{"compound": "clean Mo(110)", "system": "N atom (bonded to 3 C, and to Mo of the surface; one of 2 alike) of intact adsorbed 1,3-dimethylimidazol-2-ylidene, adsorbate coverage of 0.89 per nm²", "method": "PBEsol ΔSCF on r²SCAN+rVV10 geometries", "remark": "not checked against measurements", "core-level N 1s binding-energy shift (relative to N bonded to 3 C in gaseous IMe, after adding the adsorbate-free surface's work function) [eV]": -0.96}
{"compound": "amorphous In-Ga-Zn oxide (In:Ga:Zn = 2:2:1)", "system": "O atom (neighbours Zn at 2.06 Å (which has 4 O), In at 2.13 Å (5 O), In at 2.13 Å (5 O), In at 2.19 Å (6 O)), defect-free, quenched sample 5", "method": "r²SCAN ΔSCF", "remark": "not checked against measurements; a learned potential made the glass", "ΔBE(O 1s) relative to the O mean in the defect-free film [eV]": 0.30}
{"compound": "SiO2/Si0.5Ge0.5(001) strained to Si", "system": "Si dangling bond (backed by two Si and one Ge, a centre of the Pb family) near the interface, 0.9 Å into the Si0.5Ge0.5 from interface 1, Fermi level at the VBM of Si0.5Ge0.5, against H2 molecules", "method": "HISS", "remark": "one site in one model; not checked against measurements", "defect formation energy from the H-passivated site, charge state +1 [eV]": 1.57, "defect formation energy from the H-passivated site, charge state 0 [eV]": 1.23, "defect formation energy from the H-passivated site, charge state -1 [eV]": 1.85}
{"compound": "reaction 74/7 Ni2Si(s) + Ni(tmeda)Cl2(g) → 5/7 Ni31Si12(s) + 1/2 Si3N4(s) + 2 C(s) + 1/2 SiCl4(g) + 4 CH4(g)", "system": "tmeda: tetramethylethylenediamine", "method": "optB88-vdW//rev-vdW-DF2", "remark": "this method missed its lab check, putting depositions too far uphill", "ΔE_elec of reaction [eV]": -5.32, "ΔG_rxn (200 °C, each gas at 1 bar) [eV]": -8.06, "ΔG_rxn (300 °C, each gas at 1 bar) [eV]": -8.54, "ΔG_rxn (400 °C, each gas at 1 bar) [eV]": -9.01}
{"compound": "gaseous TaHF2⁻", "system": "doublet, anion of: difluorohydridotantalum", "method": "ωB97X-D3(BJ)", "zero point energy (ZPE) [eV]": 0.224}
{"compound": "aqueous cleavage of the Si-N bond of Si(OH)3-N(SiH3)2 (a cluster model of silicon nitride) by water (helped by NH4⁺)", "system": "associative pathway, 3 additional explicit waters, etchant concentration 1 mol/L", "method": "LC-ωPBE-D3(BJ)/SMD//B3LYP-D4", "remark": "this method missed its lab check; the change with temperature is unreliable; ωB97M-V's Si-N barriers are far below those from measured etch rates", "log10(k_Eyring/s⁻¹) per bond at 80 °C with 1 mol/L etchant": -3.6}
{"compound": "reaction NHNH* → 2 NH* on N-terminated ε-TaN(10-11)", "method": "RPBE//rev-vdW-DF2", "Ea from the adsorbed reactant [eV]": 0.93, "transition-state energy referenced to the vapour-phase reactant [eV]": -2.66}
{"compound": "polar Pca2₁ ZrO2 containing Fe on 12.5% of cation sites together with compensating O-site vacancies on 3.12% of O sites", "system": "0 GPa, one Zr28Fe4O62 quasirandom supercell, spatially uniform +P to −P switching, cross-plane oxygen motion through Pbcm", "method": "HSE06 on r²SCAN+rVV10 geometries", "remark": "not checked against measurements; includes an atom's hop to another site; an electronic state is unsure", "ΔEsw (switching barrier) [meV per formula unit]": 151.4}
{"compound": "pseudomorphic Pt on Al(111)", "system": "2 monolayers", "method": "r²SCAN+rVV10", "work function (WF) [eV]": 5.98, "d_min between first-ML atoms and substrate Al [Å]": 2.51, "absolute Hirshfeld spin moment per atom of the top layer [μB]": 0.00, "Ed − EF of the surface layer [eV]": -1.99}
{"compound": "the intrinsic stacking fault on (111) in a random fcc Ag0.833Al0.167 alloy", "system": "without segregation", "method": "RPBE on r²SCAN geometries", "remark": "the same calculation in r2SCAN missed its lab check", "fault energy γ [mJ/m²]": 4.5}
{"compound": "Si(100)-(2×1), with one H on each dimer atom", "system": "Si2Cl6 adsorbed, 1.18 nm² cell, gas at 10 Pa", "method": "transition-state theory on HSE06-D3(BJ)//r²SCAN+rVV10", "remark": "not checked against measurements", "log10(equilibrium coverage) of the molecularly adsorbed species at 250 °C, as a fraction of sites and with reactions neglected": -7.4}
{"compound": "polar orthorhombic (Pca21) Hf0.5Zr0.5O2 with Y on 6.25% of the cation sites, Ti on 3.12% of the cation sites and compensating vacancies on 1.56% of the O sites", "system": "stress-free, one quasi-random Zr15Hf14Y2TiO63 cell", "method": "DFT (PBEsol)", "remark": "not checked against measurements", "K_VRH [GPa]": 208, "GH [GPa]": 98}
{"compound": "amorphous indium gallium zinc oxide with an atomic ratio of In:Ga:Zn = 1:3:6", "system": "O atom (bonded to 3 Ga and 1 Zn; 3.01 Å from the defect) at an O vacancy holding one H (charge -1; as H on metal; the missing O was bonded to 1 Ga and 3 Zn; nearest metals Ga at 1.8 Å, Zn at 1.9 Å, Zn at 2.2 Å, Zn at 2.6 Å and Zn at 3.3 Å)", "method": "HSE06 on r²SCAN geometries", "remark": "such values missed their lab check; a learned potential made the glass; metals trap two of the electrons, and in HSE06 such forms are almost never as stable as charge +1", "¹⁷O quadrupolar coupling constant C_Q [MHz]": -2.41}
{"compound": "rutile TiO2 with 2 Sc for Ti and 1 O vacancy in 8 formula units", "system": "lowest arrangement found, (110) film at +2% biaxial strain, space group Imm2, the ideal rutile cell's axes a ≤ b", "method": "PBEsol on r²SCAN+rVV10 geometries", "remark": "this method missed its lab check; for one orientation of the dopants", "electronic dielectric constant along a": 5.95, "ε^∞_bb": 5.95, "c-axis electronic dielectric constant": 6.60}
{"compound": "polar Pca2₁ Hf0.5Zr0.5O2 containing La on 6.25% of cation sites together with compensating O-site vacancies on 1.56% of O sites", "system": "Hf15Zr15La2O63 SQS (one configuration), (111) film, in-plane strain 0% biaxial, single domain, long axis labelled 1, polarization axis labelled 3 with its sense taken from the fluorite parent", "method": "DFT (PBEsol)", "remark": "not checked against measurements", "elastic stiffness coefficient c11 (Voigt notation) [GPa]": 344, "elastic stiffness coefficient c22 (Voigt notation) [GPa]": 353, "elastic stiffness coefficient c33 (Voigt notation) [GPa]": 353, "elastic stiffness coefficient c23 (Voigt notation) [GPa]": 122, "elastic stiffness coefficient c13 (Voigt notation) [GPa]": 111, "elastic stiffness coefficient c12 (Voigt notation) [GPa]": 137}
{"compound": "hydroxyl-covered α-Al2O3(0001) surface bearing 15.3 bridging OH groups nm⁻²", "system": "reaction O-H* + SiH4 → O-SiH3* + H2 (first ligand exchange), surface supercell of 1.37 nm²", "method": "transition-state theory on r²SCAN+rVV10", "remark": "this method missed its lab check on barriers", "common logarithm of the barrier-crossing frequency per free site, in s⁻¹, from the gas at 1 Torr and 100 °C": -14.0, "common logarithm of the barrier-crossing frequency per free site, in s⁻¹, from the gas at 1 Torr and 200 °C": -10.6, "common logarithm of the barrier-crossing frequency per free site, in s⁻¹, from the gas at 1 Torr and 300 °C": -8.3, "common logarithm of the barrier-crossing frequency per free site, in s⁻¹, from the gas at 1 Torr and 400 °C": -6.7, "log10 k (s⁻¹) for barrier crossing from the adsorbed state, 100 °C": -7.9, "log10 k (s⁻¹) for barrier crossing from the adsorbed state, 200 °C": -3.9}
{"compound": "CH2CCHC adsorbed on Co/Si-terminated CoSi2(110)", "method": "r²SCAN+rVV10//rev-vdW-DF2", "remark": "the same calculation in rev-vdW-DF2 missed its lab check", "E_form using CH4 gas and H2 gas as references [eV]": 5.11}
{"compound": "gas-phase reaction Ru(dmae)2 → Ru(dmae) + dmae", "system": "dmae: 2-dimethylaminoethoxo", "method": "PBE0-D3(BJ)", "remark": "not checked against measurements; a ground state's spin is unsure", "enthalpy of bond dissociation at 298 K [kJ/mol]": 483.6, "reaction entropy at 298 K and 1 bar [J/(mol K)]": 224}
{"compound": "reduced-density amorphous InGaZnO4 (ρ = 4.75 g cm⁻³)", "system": "O atom (bonded to 3 In and 1 Zn; 2.69 Å from the defect) at an O vacancy holding one H (charge -1; as H on metal; the missing O was bonded to 3 In; nearest metals In at 2.0 Å, In at 2.2 Å, In at 2.3 Å, Ga at 3.2 Å and Zn at 3.6 Å)", "method": "HSE06 on r²SCAN geometries", "remark": "such values missed their lab check; a learned potential made the glass; it may ionize in a larger cell; metals trap two of the electrons, and in HSE06 such forms are almost never as stable as charge +1", "¹⁷O quadrupolar coupling constant C_Q [MHz]": 1.98}
{"compound": "bare TiN(100)", "system": "reaction [C2H6N]* + Ru(EtCp)2 → EtCp* + [C2H6N]Ru(EtCp) (Ru(EtCp)2 = bis(ethylcyclopentadienyl)ruthenium) at a full inhibitor layer of bis(dimethylamino)dimethylsilane (bound by SiMe2(NMe2)2 → SiC4H12N* + C2H6N*; 1.1 per nm²), less one molecule per cell,, 1.78 nm² cell, gas at 10 Pa", "method": "transition-state theory on r²SCAN+rVV10", "remark": "not checked against measurements; from a constrained structure, not a true saddle; the separated products may be too high; with estimated vibrations", "log10 of the net rate per site in s⁻¹ at 150 °C, for this reaction in the absence of competing ones": -25.4, "log10 of the net rate per site in s⁻¹ at 250 °C, for this reaction in the absence of competing ones": -19.9, "log10 of the net rate per site in s⁻¹ at 350 °C, for this reaction in the absence of competing ones": -16.2}
{"compound": "W in place of one Ni atom 0.3 Å below the Ni/Si-terminated NiSi(111) surface", "system": "axes b < a < c, W relaxes off the site", "method": "r²SCAN+rVV10 on rescaled rev-vdW-DF2 geometries", "remark": "the same calculation in rev-vdW-DF2 missed its lab check on pure metals", "W-for-Ni substitutional energy E_subst (reference states: pure solid W, pure ferromagnetic solid Ni) [eV]": 1.93, "E_seg (vs. equivalent site 4.0 Å deep, negative when this site is preferred) [eV]": -0.10}
{"compound": "2H-MoTe2", "system": "P_Mo", "method": "r²SCAN+rVV10 with HSE06 band edges", "remark": "this method missed its lab check on levels", "zero-phonon transition energy for hole capture by the q = -1 defect [eV]": 0.67, "relaxation energy E_rel (hole capture, initial charge -1) [eV]": 0.05, "full width at half maximum of the emission band at 300 K for hole capture at charge -1 [eV]": 0.12}
{"compound": "calcium–yttrium neutral-atom pair in isolation", "system": "different orbitals for different spins, lowest state found", "method": "scalar-relativistic PBE0", "remark": "unlike r2SCAN's", "twice the total spin projection (2S_z) at 0.7 Å": 1, "twice the total spin projection (2S_z) at 2 Å": 1}
{"compound": "amorphous indium zinc oxide with an atomic In:Zn ratio of 1:2", "system": "O atom (bonded to 2 In and 2 Zn; 2.87 Å from the defect) at an O vacancy holding two H (charge 0; as two H on metals; the missing O was bonded to 4 In; nearest metals In at 2.3 Å, In at 2.6 Å, In at 2.6 Å, In at 2.8 Å and Zn at 3.0 Å)", "method": "HSE06 on r²SCAN geometries", "remark": "such values missed their lab check; a learned potential made the glass; the sign means little, as η is near 1", "¹⁷O quadrupolar coupling constant C_Q [MHz]": -2.75}
{"compound": "amorphous hydrogenated silicon nitride (SiN:H) with 20 atomic percent hydrogen (simulation cell Si44N62H26)", "system": "reaction Si-H + H2 → Si-H + H2 of one molecule with one Si-H bond, a single 1.48 Å bond taken as typical, Si under attack has 1 Si–H and 3 Si–N bonds, leaving H is bonded to 1 Si", "method": "r²SCAN+rVV10", "remark": "the glass is a bond-switching model; an exchange, so it measures only a rearrangement of the glass", "ZPE correction to the reaction energy (relative to the free gas and the empty glass, by-product removed to the gas phase) [eV]": 0.00}
{"compound": "interstitial Zn in fluorinated silica glass (SiOF) containing 7% F", "system": "charge state 0, averaged over the lowest-energy site in each cell", "method": "r²SCAN+rVV10 on r²SCAN geometries", "remark": "not checked against measurements; the glass is a bond-switching model", "E_sol (ref. bulk Zn) [eV]": 1.37, "solution energy relative to a free zinc atom [eV]": -0.31}
{"compound": "gaseous Rh(hfac)(C2H4)⁺", "system": "doublet, cation of: (ethylene)(hexafluoroacetylacetonato)rhodium", "method": "ωB97X-D3(BJ)", "charge on the Rh atom from Hirshfeld population analysis (HPA) [e]": 0.72, "Hirshfeld charge on the hexafluoroacetylacetonato ligand [e]": 0.02, "net Hirshfeld charge on the ethylene ligand [e]": 0.26, "net Hirshfeld spin population at the Rh site": 0.97, "Hirshfeld spin population on the hexafluoroacetylacetonato ligand": 0.03, "Hirshfeld spin population on the ethylene ligand": 0.01}
{"compound": "H in an interstice of the coincidence-type interphase boundary between (110)-oriented tetragonal MoSi2 and (0001)-oriented, Ta-terminated WC-type TaN", "system": "areal solute density 1/0.71 nm⁻², commensurate 4:9 surface cells, θ = 0.1°, ε(TaN) = 2.8%, 2.5%", "method": "r2SCAN meta-GGA", "remark": "not checked against measurements; an idealized interface, with no sites tried inside the TaN; the host has moments that may be an artifact; the conductor would break within itself first", "surface segregation energy of an interstitial solute from bulk MoSi2 onto the MoSi2 fracture surface (< 0 when bound) [eV]": -1.56}
{"compound": "intermediate in the aqueous cleavage of the Si-O bond of Si(CH3)(OH)2-OSiH3 (a cluster model of a low-k organosilicate) by water", "system": "3 further explicit waters, in pure water, associative path; at this point: adduct", "method": "B3LYP-D4/C-PCM", "d(Si–O) for the bond to the leaving group [Å]": 1.783}
{"compound": "AlN", "space_group": "P63mc, no. 186", "system": "ordered alloy with Y substituting for 1 of 4 Al atoms, wurtzite-type, uncharged Al3YN4 cell in space group P3m1 with full (0001) monolayers of Y, [0001] tensile loading with all other stresses relaxed to zero", "method": "r2SCAN meta-GGA", "smallest yttrium–nitrogen separation at maximum stress between atoms that were neighbours at zero strain [Å]": 2.15, "largest separation of initially neighbouring yttrium and nitrogen atoms at the highest stress reached [Å]": 2.89, "smallest aluminum–nitrogen separation at maximum stress between atoms that were neighbours at zero strain [Å]": 1.93, "largest separation of initially neighbouring aluminum and nitrogen atoms at the highest stress reached [Å]": 2.15}
{"compound": "Co", "space_group": "P63/mmc", "system": "cleavage through a sheet of Zr on Co sites in the (0001) plane, 4.78 Zr per nm² or 1 per 4 primitive cells of the plane, neutral cell, cut between atomic planes 1.98 Å apart", "method": "DFT (PBEsol)", "unrelaxed separation energy at an opening displacement of 2.2 Å [J/m²]": 4.404, "unrelaxed W_sep at large separation [J/m²]": 4.793}
{"compound": "gas-phase reaction WO2I2 → WOI2 + O", "method": "a collision-limit estimate on CCSD(T)//PBE0-D3(BJ) with Lindemann falloff", "remark": "not checked against measurements", "lg(k_upper / s⁻¹) at 300 °C, 100 Pa of N2": -43.6}